Computed values

trigonal Na₂Y₇ (P-3m1, no. 164); r2SCAN+rVV10 (remark: the magnetic order is undecided); max. atomic moment 0.39 Bohr magnetons; saturation magnetic polarisation Js 0.10 T; magnitude of the spin polarization at the Fermi level 8 %; energy advantage of parallel spin alignment over the best alternative arrangement 1.8 meV per magnetic atom
tetragonal Cu₂AuPS₄ (I-42m, no. 121); the study of doping limits (r2SCAN, against HSE06's band edges); n-type doping limit below the CBM 1.83 eV